Computed values

Pd2BaGe in P6_3/mmc
functional: PET-OMat-S (machine-learned potential)
elastic constant C44: 9.26 GPa
Poisson's ratio (Hill average): 0.367
longitudinal speed of sound in a polycrystal: 3.251 km/s
transverse speed of sound in a polycrystal: 1.489 km/s
elastic Debye temperature: 172.7 K

Rh5ScMg4 in P4/mmm
functional: SevenNet-0 (machine-learned potential)
elastic constant C44: 60.64 GPa
Poisson's ratio (Hill average): 0.329
longitudinal speed of sound in a polycrystal: 5.159 km/s
transverse speed of sound in a polycrystal: 2.603 km/s
elastic Debye temperature: 347.2 K

Cu4Ni3 in R3m
functional: EAM (force field)
elastic constant C44: 57.87 GPa
Poisson's ratio (Hill average): 0.289

Co2PdNi4 in R3m
functional: EAM (force field)
elastic constant C44: 55.50 GPa
Poisson's ratio (Hill average): 0.331
longitudinal speed of sound in a polycrystal: 5.238 km/s
transverse speed of sound in a polycrystal: 2.635 km/s
elastic Debye temperature: 387.8 K

BeSrSbH in P3m1
functional: PET-OMat-S (machine-learned potential)
elastic constant C44: 36.61 GPa
Poisson's ratio (Hill average): 0.203
longitudinal speed of sound in a polycrystal: 4.567 km/s
transverse speed of sound in a polycrystal: 2.787 km/s
elastic Debye temperature: 342.0 K

Ag2Cu3 in P4/nmm
functional: PET-OMAD-S (machine-learned potential)
elastic constant C44: 71.88 GPa
Poisson's ratio (Hill average): 0.372
longitudinal speed of sound in a polycrystal: 4.290 km/s
transverse speed of sound in a polycrystal: 1.939 km/s
elastic Debye temperature: 273.6 K

Cu3Ag7 in P4mm
functional: PET-OMAD-S (machine-learned potential)
elastic constant C44: 64.10 GPa
Poisson's ratio (Hill average): 0.363
longitudinal speed of sound in a polycrystal: 4.084 km/s
transverse speed of sound in a polycrystal: 1.894 km/s
elastic Debye temperature: 257.3 K

CuNi3Pt12 in P4/mmm
functional: MACE-MPA-0 (machine-learned potential)
elastic constant C44: 97.53 GPa
Poisson's ratio (Hill average): 0.355

BiK2Rb in P-6m2
functional: PET-MAD-S 1.6 (machine-learned potential)
elastic constant C44: 5.82 GPa
Poisson's ratio (Hill average): 0.242
longitudinal speed of sound in a polycrystal: 2.486 km/s
transverse speed of sound in a polycrystal: 1.451 km/s
elastic Debye temperature: 132.5 K

Ni8Ti in I4/mmm
functional: SevenNet-0 (machine-learned potential)
elastic constant C44: 101.3 GPa
Poisson's ratio (Hill average): 0.335
longitudinal speed of sound in a polycrystal: 5.902 km/s
transverse speed of sound in a polycrystal: 2.942 km/s
elastic Debye temperature: 441.5 K

NbW3Mo2 in P4/mmm
functional: PET-OMat-S (machine-learned potential)
elastic constant C44: 100.6 GPa
Poisson's ratio (Hill average): 0.307
longitudinal speed of sound in a polycrystal: 5.394 km/s
transverse speed of sound in a polycrystal: 2.845 km/s
elastic Debye temperature: 373.1 K

GaCu3Mg2 in P6_3/mmc
functional: SevenNet-l3i5 (machine-learned potential)
elastic constant C44: 23.52 GPa
Poisson's ratio (Hill average): 0.362
longitudinal speed of sound in a polycrystal: 4.763 km/s
transverse speed of sound in a polycrystal: 2.216 km/s
elastic Debye temperature: 301.5 K

In5N4P in R3m
functional: PET-OMAD-S (machine-learned potential)
elastic constant C44: 36.31 GPa
Poisson's ratio (Hill average): 0.337
Vickers hardness (empirical estimate): 6.029 GPa
longitudinal speed of sound in a polycrystal: 5.048 km/s
transverse speed of sound in a polycrystal: 2.501 km/s
elastic Debye temperature: 323.8 K

Ga4AgCu3O8 in R-3m
functional: MACE-MPA-0 (machine-learned potential)
elastic constant C44: 25.28 GPa
highest zone-centre vibration of the computed cell: 616.1 cm⁻¹
Poisson's ratio (Hill average): 0.332
longitudinal speed of sound in a polycrystal: 5.614 km/s
transverse speed of sound in a polycrystal: 2.812 km/s
elastic Debye temperature: 413.0 K

Ti3MoCu2 in P4/mmm
functional: EAM (force field)
remark: doubtful: it relaxed to a cell whose proportions differ from the given one's by over 8%
elastic constant C44: 82.94 GPa
Poisson's ratio (Hill average): 0.318
longitudinal speed of sound in a polycrystal: 5.477 km/s
transverse speed of sound in a polycrystal: 2.830 km/s
elastic Debye temperature: 379.1 K

ScNbSi in I4/mmm
functional: SevenNet-0 (machine-learned potential)
elastic constant C44: 45.94 GPa
Poisson's ratio (Hill average): 0.393
longitudinal speed of sound in a polycrystal: 5.758 km/s
transverse speed of sound in a polycrystal: 2.422 km/s
elastic Debye temperature: 307.7 K

Cu19Pd in P4/mmm
functional: MACE-MPA-0 (machine-learned potential)
elastic constant C44: 79.81 GPa
Poisson's ratio (Hill average): 0.340

TiHfSi in P-62m
functional: PET-OMat-S (machine-learned potential)
elastic constant C44: 96.87 GPa
Poisson's ratio (Hill average): 0.272
longitudinal speed of sound in a polycrystal: 5.387 km/s
transverse speed of sound in a polycrystal: 3.017 km/s
elastic Debye temperature: 386.7 K

Ba3Na3AsSb2 in P-62m
functional: PET-OMat-S (machine-learned potential)
elastic constant C44: 20.30 GPa
Poisson's ratio (Hill average): 0.235
longitudinal speed of sound in a polycrystal: 3.417 km/s
transverse speed of sound in a polycrystal: 2.012 km/s
elastic Debye temperature: 203.7 K

Zn2Rh3Zr in P-3m1
functional: PET-MAD-S 1.6 (machine-learned potential)
elastic constant C44: 65.68 GPa
Poisson's ratio (Hill average): 0.318
longitudinal speed of sound in a polycrystal: 5.227 km/s
transverse speed of sound in a polycrystal: 2.700 km/s
elastic Debye temperature: 367.9 K

CoPt2Pd in R-3m
functional: EAM (force field)
elastic constant C44: 57.89 GPa
Poisson's ratio (Hill average): 0.379
longitudinal speed of sound in a polycrystal: 4.538 km/s
transverse speed of sound in a polycrystal: 2.004 km/s
elastic Debye temperature: 280.5 K

MoLi3O3F3 in R3
functional: DFT-PBEsol
elastic constant C44: 28.87 GPa
Poisson's ratio (Hill average): 0.268
longitudinal speed of sound in a polycrystal: 5.509 km/s
transverse speed of sound in a polycrystal: 3.103 km/s
elastic Debye temperature: 474.2 K

BiIn2NiPd in P3m1
functional: MACE-MPA-0 (machine-learned potential)
elastic constant C44: 27.24 GPa
Poisson's ratio (Hill average): 0.353
longitudinal speed of sound in a polycrystal: 3.356 km/s
transverse speed of sound in a polycrystal: 1.600 km/s
elastic Debye temperature: 194.2 K

ZrMn2Ge2 in I4/mmm
functional: PET-OMat-S (machine-learned potential)
elastic constant C44: 68.49 GPa
Poisson's ratio (Hill average): 0.320

Au2SnBi in P-6m2
functional: PET-OMAD-S (machine-learned potential)
elastic constant C44: 18.81 GPa
Poisson's ratio (Hill average): 0.391
longitudinal speed of sound in a polycrystal: 2.966 km/s
transverse speed of sound in a polycrystal: 1.256 km/s
elastic Debye temperature: 146.8 K

Ti4FePd3 in P4/mmm
functional: EAM (force field)
elastic constant C44: 63.50 GPa
Poisson's ratio (Hill average): 0.371
longitudinal speed of sound in a polycrystal: 4.815 km/s
transverse speed of sound in a polycrystal: 2.178 km/s
elastic Debye temperature: 290.0 K

IrV2C in P6_3/mmc
functional: PET-OMat-S (machine-learned potential)
elastic constant C44: 116.9 GPa
Poisson's ratio (Hill average): 0.275
longitudinal speed of sound in a polycrystal: 6.399 km/s
transverse speed of sound in a polycrystal: 3.565 km/s
elastic Debye temperature: 522.0 K

Cu2AgMg in I4/mmm
functional: EAM (force field)
elastic constant C44: 48.99 GPa
Poisson's ratio (Hill average): 0.378
longitudinal speed of sound in a polycrystal: 4.610 km/s
transverse speed of sound in a polycrystal: 2.043 km/s
elastic Debye temperature: 272.6 K

Cd2SSe in I-42d
functional: Stillinger-Weber (force field)
elastic constant C44: 40.77 GPa
Poisson's ratio (Hill average): 0.240
longitudinal speed of sound in a polycrystal: 4.448 km/s
transverse speed of sound in a polycrystal: 2.603 km/s
elastic Debye temperature: 289.2 K

Ta3Se12I in P4/mnc
functional: DFT-PBEsol
elastic constant C44: 0.95 GPa
Poisson's ratio (Hill average): 0.343

PdSc2Si2 in P4/mbm
functional: PET-OMAD-S (machine-learned potential)
elastic constant C44: 88.57 GPa
Poisson's ratio (Hill average): 0.231
longitudinal speed of sound in a polycrystal: 6.475 km/s
transverse speed of sound in a polycrystal: 3.829 km/s
elastic Debye temperature: 495.9 K

TlAcSe2 in R-3m
functional: MACE-MPA-0 (machine-learned potential)
elastic constant C44: 16.62 GPa
Poisson's ratio (Hill average): 0.276
longitudinal speed of sound in a polycrystal: 2.829 km/s
transverse speed of sound in a polycrystal: 1.573 km/s
elastic Debye temperature: 159.1 K